Calculated properties

Al2 Te3 [Cc] was studied in r2SCAN (remark: doubtful: it includes the strain energy of another functional's geometry), where its E_form equals -0.54 eV atom⁻¹. When Al2 Te3 (phase not stated) is measured, the formation enthalpy is -78 kcal/mol (298 K, combustion microbomb calorimetry).

As1 Li6 Nb1 O8 [P2] was studied in PBEsol, where its E_form equals -2.21 eV atom⁻¹.

C3 Si2 Sn3 [P3m1] was studied in PBE (remark: doubtful: it includes the strain energy of another functional's geometry), where its E_form equals 0.38 eV atom⁻¹.

Within r2SCAN, Mg7La [P4/mmm] is found to have an E_form of -0.04 eV atom⁻¹.

Within LDA, SnZrSSe3 [P3m1] (remark: doubtful: it includes the strain energy of another functional's geometry) is found to have an E_form of -0.97 eV atom⁻¹.

Ge1 Hf3 O8 [P3] was studied in RPBE, where its E_form equals -2.77 eV atom⁻¹.

Cd1 Sn1 Te2 [R-3m] was studied in optB86b-vdW (remark: doubtful: it includes the strain energy of another functional's geometry), where its E_form equals -0.29 eV atom⁻¹.

Ga1 Ge5 Sc1 V6 [P-6m2] was studied in PBE, where its E_form equals -0.41 eV atom⁻¹.

Within vdW-DF-cx, Bi1 Ge1 Sb1 Te4 [I-4m2] is found to have an E_form of -0.02 eV atom⁻¹.

Si8 W3 Zr1 [Cm] was studied in PBE (remark: doubtful: it includes the strain energy of another functional's geometry), where its E_form equals -0.10 eV atom⁻¹.

Within vdW-DF-cx, PbHfCl6 [Pmma] (remark: doubtful: it includes the strain energy of another functional's geometry) is found to have an E_form of -1.41 eV atom⁻¹.

Cu6AuSn [P4/mmm] was studied in r2SCAN, where its E_form equals 0.01 eV atom⁻¹.

Mg1 O3 Sn2 [P4mm] was studied in SevenNet-l3i5 (machine-learned potential) (remark: doubtful: it includes the strain energy of another functional's geometry), where its E_form equals -1.59 eV atom⁻¹.

Within WC, Co1 Ni2 Pd1 Si8 [Cm] (remark: doubtful: it includes the strain energy of another functional's geometry) is found to have an E_form of -0.42 eV atom⁻¹.

Within PET-OMAD-S (machine-learned potential), NbWAl10 [R-3] is found to have an E_form of -0.20 eV atom⁻¹.

Within PBE, Ni1 Si1 Tm1 [P2_13] is found to have an E_form of -0.75 eV atom⁻¹.

Within LDA, Mo2 Nb1 Se8 W1 [P-6m2] (remark: doubtful: it includes the strain energy of another functional's geometry) is found to have an E_form of -0.72 eV atom⁻¹.

Within PBEsol, Co3Ni2Si10 [I4/mmm] is found to have an E_form of -0.57 eV atom⁻¹.

Within PBE, Al2 Ni2 Ti1 W1 [Imm2] is found to have an E_form of -0.38 eV atom⁻¹.

AgSbOSe [P3m1] was studied in MACE-MPA-0 (machine-learned potential), where its E_form equals -0.27 eV atom⁻¹.

Within LAK, Cr3 Ni1 Pb4 [P-3m1] (remark: doubtful: it includes the strain energy of another functional's geometry) is found to have an E_form of 0.46 eV atom⁻¹.

Within WC, Al2 C4 Ta3 Ti3 [P3m1] (remark: doubtful: it includes the strain energy of another functional's geometry) is found to have an E_form of -0.78 eV atom⁻¹.

Within PBE, HfZr2SiO8 [Pmm2] is found to have an E_form of -2.90 eV atom⁻¹.

In6GaSbAs6 [R3m] was studied in PET-OMat-S (machine-learned potential), where its E_form equals -0.22 eV atom⁻¹.

Within r2SCAN, Fe1 I6 Sr2 [Fm-3m] (remark: doubtful: it includes the strain energy of another functional's geometry) is found to have an E_form of -1.19 eV atom⁻¹.

In1 Sc1 Te3 [P3m1] was studied in r2SCAN+D3(BJ), where its E_form equals -0.72 eV atom⁻¹.

Within r2SCAN+rVV10, Sr3Sb4 [Fdd2] (remark: doubtful: it includes the strain energy of another functional's geometry) is found to have an E_form of -1.01 eV atom⁻¹.

Zn2TaNb3Ge4Sb2 [I4mm] was studied in SevenNet-l3i5 (machine-learned potential), where its E_form equals -0.11 eV atom⁻¹.

Within PBEsol, Ge3 Pd8 Si1 [P-6m2] is found to have an E_form of -0.47 eV atom⁻¹.

Within PET-OMat-S (machine-learned potential), Al1 Ga5 P6 [Pm] is found to have an E_form of -0.46 eV atom⁻¹.

Within PBEsol, C1 Si1 [P-6m2] is found to have an E_form of 0.96 eV atom⁻¹. When C1 Si1 (phase not stated) is measured, the formation enthalpy is -65.3 kJ/mol (298 K).

cubic BaPbO3 [Pm-3m] was studied in PW91 (remark: doubtful: it includes the strain energy of another functional's geometry), where its E_form equals -1.70 eV atom⁻¹.